Computed values

r2SCAN with spin–orbit coupling run on orthorhombic CaAl2Si2O7(OH)2·H2O (space group Pna21, #33) finished: valence-band spin-splitting energy = 0.00 meV, conduction-band spin splitting = 0.00 meV